First-principles data

## YSc3AlGaN6 (space group C2, monoclinic)
PBE results
average nearest-neighbor distance around Sc (CN = 6): 2.262 angstrom
average nearest-neighbor distance around Al (CN = 6): 2.175 angstrom

## In2Ga4ScAlO12 (space group P1)
PBE results
average nearest-neighbor distance around Sc (CN = 6): 2.136 angstrom

## gadolinium lutetium scandium oxide (Gd2LuScO6) (space group P2_1/c, monoclinic)
PBE results
average nearest-neighbor distance around Sc (CN = 6): 2.129 angstrom
average nearest-neighbor distance around Lu (CN = 6): 2.218 angstrom

## scandium gallium oxide (ScGaO3) (space group C2/m, monoclinic)
PBEsol results
average nearest-neighbor distance around Sc (CN = 6): 2.114 angstrom

## lanthanum scandium indium oxide (La4ScIn3O12) (space group P-1, triclinic)
PBEsol results
average nearest-neighbor distance around Sc (CN = 6): 2.108 angstrom

## Sc2AlGaO6 (space group Cm)
PBEsol results
average nearest-neighbor distance around Sc (CN = 6): 2.113 angstrom

## iron scandium indium sulfide (FeScInS4) (space group Imma, orthorhombic)
PBE results
average nearest-neighbor distance around Sc (CN = 6): 2.595 angstrom

## BiSc2SbSe2Te4 (space group Pm)
PBE results
average nearest-neighbor distance around Sc (CN = 6): 2.948 angstrom

## In2ScSbSe3Te3 (space group Imm2)
PBEsol results
average nearest-neighbor distance around Sc (CN = 6): 2.850 angstrom

## scandium indium aluminum nitride (ScIn4AlN6) (space group Pm, monoclinic)
r2SCAN results
average nearest-neighbor distance around Sc (CN = 6): 2.303 angstrom
average nearest-neighbor distance around In (CN = 6): 2.297 angstrom